Calculated properties

BaCu3AuTe2 [P21/m, No. 11], (001) surface by r2SCAN → surface energy per unit area 0.5 J m⁻²
MnOs2Al3Ge2 [P4/mmm] by r2SCAN → max. atomic moment 2.69 Bohr magnetons, volume magnetization μ0M 0.00 T, modulus of the electron spin polarization P(EF) 0.00 %, energetic preference for ferromagnetism over the lowest-lying alternative ordering -66 meV per magnetic atom
zinc sulfide (ZnS) [P63mc, No. 186] by HSE06, without spin-orbit coupling → calculated photodiode band gap 3.29 eV
Ca2Pd6Be [Fm-3m, No. 225] by r2SCAN → volume per atom 16 Å³/atom
Ga3AsS3 [Pmn21, No. 31] by r2SCAN+rVV10 → LTC in the direction of easiest heat flow at 300 K from the phonon Boltzmann equation at the r2SCAN level 18.27 W/mK
YGaAs2 [Pmc21, No. 26] by r2SCAN → magnetic moment 0.0 μ_B/atom
ordered Cd0.75Zn0.25Se [P-43m, No. 215], temperature: 300, mass of: Zn, mass: 112.4 by Boltzmann equation in r2SCAN, with Zn's mass set to 112.4 → directionally averaged κL at 300 K from the r2SCAN phonon BTE with one element's mass altered 6.86 W/mK, largest eigenvalue of κ_lat (r2SCAN, phonon BTE, T = 300 K, one element's mass altered) 6.86 W/mK, κ_lat along the lowest-conductivity axis (T = 300 K, BTE, r²SCAN, mass of one atomic species changed) 6.86 W/mK, ratio of κph along the most conductive direction to that along the least conductive at 300 K with one element assigned a different mass (Boltzmann transport, r²SCAN meta-GGA) 1.00, isotopically pure average lattice thermal conductivity at 300 K (r2SCAN, BTE, one element's mass changed) 6.98 W/mK, mean fractional linewidth ⟨Γ/ω⟩ at T = 300 K from the phonon BTE (r2SCAN, one element assigned a different mass) 2.65 %
Ag2Bi2WO7 [Cc, No. 9] by optB86b-vdW → magnetic moment 0.0 μ_B/atom
KBa4Be2Ti2B6O18ICl2 [P42nm, No. 102] by r2SCAN → elastic shear modulus 32.3 GPa, elastic modulus 80.8 GPa
lambda-tantalum pentoxide by r2SCANh, of the electrons alone, at long wavelengths → n_max − n_min 0.303, refractive index 2.236 [experiment: Ta2O5 (phase not stated): refractive index = 2.24 (single crystal, at 514.5 nm)]
lithium vanadium disulfide (LiVS2) [P63mc, No. 186] by r2SCAN+rVV10 (remark: the magnetic order is undecided) → magnetic moment 0.0 μ_B/atom
Ti6CuAg2 [I4/mmm, No. 139] by r2SCAN → RMS Fermi velocity vF,rms 3.22 10⁵ m/s, ħω_p,a 3.22 eV, intraband plasma frequency for b-axis polarisation 3.22 eV, c-axis plasma frequency 2.22 eV
PbSnS2 [R-3m, No. 166], (01-18) surface by r2SCAN (remark: perhaps lowered by a distortion) → surface energy per unit area 0.1 J m⁻²
LT-TiPtGe by r2SCAN, harmonic → r2SCAN wavenumber of the lowest Γ-point optical phonon (negative when imaginary) 197 cm⁻¹, max. phonon frequency at q = 0 (r2SCAN, without NAC) 248 cm⁻¹, r2SCAN minimum phonon frequency ω_min over cell-doubling modes (< 0 if imaginary) 87 cm⁻¹, largest imaginary phonon frequency (r2SCAN, given as negative, 0 if none) 0 cm⁻¹, max. phonon freq. (r2SCAN) 303 cm⁻¹, r²SCAN mean phonon frequency 190 cm⁻¹
Cu3HgZn2GaGeTe8 [P-4] by HSE06 → calculated minimum direct band gap 0.73 eV, density 6.11 g/cm³, energy relative to the most stable decomposition products 8 meV atom⁻¹
CuMoO2 [R-3m], (01-12) surface by r2SCAN+U → ionisation energy 4.5 eV